We ran r2SCAN on Cs₂CuF₅ [P4/mmm] and found that its V_zz(Cs) is 9.64 ×10²¹ V/m², its η of the EFG at Cs is 0.83, its Cs NQCC (absolute value) is 0.799 MHz, its position of the highest-frequency peak in the cesium NQR spectrum is 0.159 MHz, its V_zz(Cu) is 9.27 ×10²¹ V/m² and its η of the EFG at Cu is 0.00.

When FrGdZnSe₃ [Cmcm] is calculated with r²SCAN+rVV10, the V_zz(Zn) is -3.94 ×10²¹ V/m², the η of the EFG at Zn is 0.14, the Zn NQCC (absolute value) is 11.6 MHz and the position of the highest-frequency peak in the zinc NQR spectrum is 3.48 MHz.

We ran r²SCAN+rVV10 on La₅BiSb₄ [Immm] and found that its V_zz(Bi) is -1.66 ×10²¹ V/m², its η of the EFG at Bi is 0.14, its Bi NQCC (absolute value) is 17.0 MHz and its position of the highest-frequency peak in the bismuth NQR spectrum is 2.82 MHz.

When Au₂PbBi [Amm2] is calculated with r2SCAN, the V_zz(Pb) is 3.20 ×10²¹ V/m², the η of the EFG at Pb is 0.61, the V_zz(Bi) is -12.4 ×10²¹ V/m², the η of the EFG at Bi is 0.12, the Bi NQCC (absolute value) is 126 MHz and the position of the highest-frequency peak in the bismuth NQR spectrum is 21.0 MHz.